Calculated properties

formula & system & theory & remark & C_Q(¹⁷O) [MHz] & asymmetry parameter η of the electric field gradient tensor \\
\hline
glassy InGaZnO$_4$ & O atom (neighbours Zn at 1.94 Å (which has 4 O), Zn at 1.98 Å (4 O), Zn at 2.02 Å (5 O), Zn at 2.06 Å (4 O); 3.24 Å from the defect) at an O vacancy holding one H (charge -1; as H on metal; the missing O was bonded to 2 Ga and 1 Zn; nearest metals Ga at 1.9 Å, Zn at 2.5 Å, Ga at 2.9 Å, Ga at 3.1 Å and In at 3.6 Å) & LAK on r²SCAN geometries & such values missed their lab check; a learned potential made the glass; metals trap two of the electrons, and in HSE06 such forms are almost never as stable as charge +1; includes a lasting rearrangement of the glass; the sign means little, as η is near 1 & 1.95 & 0.89 \\